First-principles data

According to r²SCAN on r²SCAN+rVV10 geometries, a surface Ir atom (bonded to 9 Ir, and to Al of the adsorbate; level with the adsorbate-free surface's top heavy atom; one of 2 alike) beside the adsorbed product of the step AlCl3 → AlCl2* + Cl* on bare Ir(111) (coverage 0.98 per nm²) (remark: the product may have lower forms) has a net Bader charge of the iridium atom in the ground state of -0.52 e and a Bader atomic charge q(Ir) in the core-hole final state, hole charge counted of -0.62 e.